Calculated properties

Within r2SCAN+D3(BJ), NbV2S6 in Cm (remark: doubtful: the reference from which the result counts may be unsound) is found to have an energy of mixing from NbS2 and VS2 in the R3m structure of -0.489 meV/atom.